formula  symmetry  system  functional  remark  result
diamond cubic Si  Fd-3m  interstitial vanadium (V, which isn't a vacancy), in its lowest form at each charge  HSE  -  elastic dipole P at charge +2, Fermi level at the valence band maximum, with P_ij = P δ_ij (positive for expansion of the host) 5.2 eV
O vacancy near the interface of SiO2 on the ±c polar faces of 4H-SiC  -  5.2 Å into the amorphous SiO2 from interface 1, the Si face, (0001), of 4H-SiC against SiO2, total charge 0, reaction: Si-Si + HF → Si-F + H-Si  HSE  one path at one site in one model; not checked against measurements  formation energy of the initial state from the neutral site and gas-phase HF -0.07 eV; apparent activation energy relative to the separated neutral site and gas-phase HF 1.48 eV; E_FS − E(site⁰) − E(HF, gas) -2.35 eV
bixbyite indium sesquioxide  -  Ge-for-In substitution adjacent to a N-for-O substitution, charge 0, C1 symmetry, local vibrational mode: the only one  PBEsol at r2SCAN's lattice  its lab check passed, but had no case like this  harmonic frequency 680 cm⁻¹
T-phase (P42/nmc) Hf0.5Zr0.5O2 (001) film with 6 layers of metal ions and vacuum on both sides  -  indexed on a 3.6 × 3.6 × 5.2 Å cell, Hf and Zr in alternate planes, with 1 H2O taken up on each face per 26 Å² cell  PBEsol on r2SCAN+rVV10 geometries  not checked against measurements; the film left that phase as it relaxed, and what it became depends on the search  slab energy in excess of the bulk crystal and free H2O at 0 K, divided by the total area of both surfaces 0.157 J m-2; relative energy (references: bulk monoclinic P21/c and free H2O, 0 K) 148.7 meV per cation
a-InGaZnO4 (low density, 4.75 g/cc)  -  In atom (neighbours O at 2.06, 2.18, 2.25 and 2.32 Å; H at 1.72 Å; nearest metal Zn at 3.11 Å; 1.72 Å from the defect) at interstitial H (charge -1; as H on metal; nearest metals In at 1.7 Å, Zn at 3.2 Å, Ga at 3.4 Å, Ga at 3.7 Å and Zn at 3.8 Å)  HSE06 on r2SCAN geometries  such values missed their lab check, which had only other elements; a learned potential made the glass; usually not the lowest form at this charge  ¹¹⁵In C_Q -494 MHz; quadrupolar asymmetry 0.46
LaF3(0001)  -  ligand transfer F* + SiCl(CH3)3 → Cl* + SiF(CH3)3, which hands Cl to a top La atom (originally bonded to 9 F), 1.33 nm² cell  RPBE//r2SCAN+rVV10  r2SCAN+rVV10 missed its lab check on barriers  barrier height measured from the adsorbed state 1.18 eV; apparent activation barrier relative to the separated reactants 1.51 eV; reverse activation energy from the adsorbed products 0.49 eV
Sc-doped layered hexagonal AlN (41.7% of cation sites, layers held flat)  -  clamped to the wurtzite phase's (0001) plane at +1% biaxial strain, one quasi-random Al28Sc20N48 cell  r2SCAN+rVV10  -  ECN(Al) 3.9; mean bond distance of Al to its bonded neighbours 1.907 Å; ECN(Sc) 4.5; mean bond distance of Sc to its bonded neighbours 2.068 Å; ECN(N) 4.0; mean bond distance of N to its bonded neighbours 1.964 Å
polar orthorhombic (space group No. 29) ZrO2 co-substituted with Gd (6.25% of cation sites) and Ge (3.12% of cation sites) plus compensating O-site vacancies (1.56% of O sites)  -  stress-free, one quasi-random Zr29Gd2GeO63 cell, single domain, axis 1 the long one and 3 along the polarization as counted from fluorite  r2SCAN+rVV10  not checked against measurements  31 component of the piezoelectric stress tensor e -0.87 C m⁻²; 32 component of the piezoelectric stress tensor e -1.58 C m⁻²; 15 component of the piezoelectric stress tensor e 0.10 C m⁻²; 24 component of the piezoelectric stress tensor e 0.84 C m⁻²
[AsCl4]⁻ anion in water  -  distorted seesaw, singlet  B3LYP-D4/C-PCM with no outer waters  -  ZPE 9.8 kJ mol⁻¹; number of atoms directly bonded to the arsenic atom 4
gaseous Nb(C2H5)I4  -  -  ωB97X-D3(BJ)  -  permanent electric dipole moment (μ) 1.38 D
one Ru atom on free-standing pristine monolayer 1H-MoS2  -  where it lands, in a periodic sheet of 81 atoms  r2SCAN+rVV10  -  ε_HOMO relative to E_vac on the atom's side -5.23 eV; E_LUMO − E_vac (atom side) -4.56 eV
the gas-phase ion-pair formation e⁻ + RuCp(SiH3)(CO) → RuCp(CO)⁺ + SiH3⁻ + e⁻  -  -  PBE0-D3(BJ)//ωB97X-D3(BJ)  not checked against measurements  thermodynamic threshold (T = 0 K) 8.58 eV
V_O near the a-HfO2/a-InGaZnO4 interface  -  0.7 Å into the amorphous InGaZnO4 from interface 1, at a site bonded to 1 Hf + 1 In + 1 Zn  HSE  one site in one model; a metastable level; the glass itself may hold the carrier; a nearby site is lower; a lower state of another sort isn't counted; this method missed its lab check; includes rebonding  E − E_V of amorphous InGaZnO4 for the vertical +1 → 0 transition 3.39 eV; lattice relaxation energy following the vertical +1 → 0 transition 1.23 eV; E − E_V of amorphous InGaZnO4 for the vertical 0 → +1 transition 1.54 eV; lattice relaxation energy following the vertical 0 → +1 transition 0.62 eV; mass-weighted displacement ΔQ between charge states +1 and 0 15.6 amu^½ Å
Ge(100)-(2×1):Cl with one Cl on each dimer atom  -  etch step (*Ge)2GeCl2 + Cl(g) → (*Ge)GeCl3 + *Ge• (Cl• breaking the Ge-Ge back bond; once the site has reacted with 1 Cl2), 1.28 nm² cell  r2SCAN+rVV10  not checked against measurements; includes the strain of a crowded layer; the path was followed in a higher electronic state; without the halogen atom's spin-orbit coupling  reaction energy relative to the separated reactants -2.29 eV
wurtzite Al0.75Sc0.25N with Ca on 6.25% of the cation sites and compensating vacancies on 2.08% of the N sites  -  stress-free, one quasi-random Al33Sc12Ca3N47 cell, lowest unconstrained path found for polarization reversal in 48 formula units  HSE06 on r2SCAN+rVV10 geometries  not checked against measurements  polarization reversal barrier 62.5 meV per formula unit
Zn–Xe pair (neutral atoms, isolated)  -  lowest electronic state found, positive if the Xe end is positive  scalar-relativistic r2SCAN  -  dipole moment at R = 0.3 Å -1.71 D; dipole moment at R = 0.35 Å -1.23 D; dipole moment at R = 0.4 Å -0.41 D; dipole moment at R = 0.45 Å -0.54 D; dipole moment at R = 0.5 Å -0.62 D; dipole moment at R = 0.6 Å -3.37 D
α-AlF3(01-12) at its sixfold site  -  ligand transfer F* + SiCl3(CH3) → Cl* + SiFCl2(CH3), which hands Cl to a top Al atom (originally bonded to 6 F), 1.92 nm² cell  rev-vdW-DF2//r2SCAN+rVV10  r2SCAN+rVV10 missed its lab check on barriers; a higher saddle may lie on the way; the barrier may be largely the molecule's release from another site; the saddle may be that of another motion  barrier height measured from the adsorbed state 0.62 eV; apparent activation barrier relative to the separated reactants -0.06 eV; reverse activation energy from the adsorbed products 1.13 eV; overall activation barrier including product desorption (maximum energy increase from any state to a subsequent one) 1.06 eV
I⁻ formation from gaseous BiI3 by electron-induced ion-pair dissociation, leaving BiI2⁺  -  -  ωB97M-V//ωB97X-D3(BJ)  not checked against measurements  thermodynamic threshold (T = 0 K) 6.70 eV
NO adlayer on Si-terminated C54-TiSi2(111)  -  1.36 nm² cell  rev-vdW-DF2  not checked against measurements; the surface itself rearranges; the program warned about an electronic state  average adsorption energy per adsorbate at a coverage of 13.2 nm⁻² (negative if bound) -1.93 eV
S substitution for Al at the (112)[1-10] symmetric tilt GB in CuAl2 (θ phase)  -  substituting for Al 0.9 Å from the boundary plane, one solute atom per 0.83 nm²  r²SCAN  not checked against measurements  E_seg vs. substitutional solute in bulk CuAl2 (E_seg < 0: segregation favored) -0.18 eV
surface reaction Ti(C6H6)(NH2)_ads → Ti(C6H6)_ads + NH2_ads at the N/Ti-terminated (100) surface of TiN  -  -  rev-vdW-DF2  this method missed its lab check  activation energy from the adsorbed reactant 1.52 eV
Na–Cl pair (neutral atoms, isolated)  -  lowest electronic state found, relative to the separate atoms  scalar-relativistic r2SCAN  not checked against measurements  potential energy of interaction with the atoms 0.4 Å apart 906.5 eV; potential energy of interaction with the atoms 0.45 Å apart 694.2 eV; potential energy of interaction with the atoms 0.5 Å apart 522.7 eV; potential energy of interaction with the atoms 0.6 Å apart 292.2 eV; potential energy of interaction with the atoms 0.7 Å apart 170.7 eV; potential energy of interaction with the atoms 0.8 Å apart 105.2 eV
gas-phase dissociative electron attachment e⁻ + GaMe3 → GaMe2 + CH3⁻  -  -  r2SCAN-D4//ωB97X-D3(BJ)  not checked against measurements  thermodynamic threshold (T = 0 K) 3.11 eV
4H-carborundum  P6_3mc, #186  Cl-for-C substitution, 4H polytype, charge 0, spin 1/2, on the hexagonal site of C, about Cs symmetry, nucleus: C with 4 Si at 1.83 to 1.91 Å, 1.83 Å from the atom with the most spin, mean of 2 alike  r2SCAN on HSE06 geometries  -  spin-up minus spin-down electron count in the atom's Voronoi cell 0.032 electrons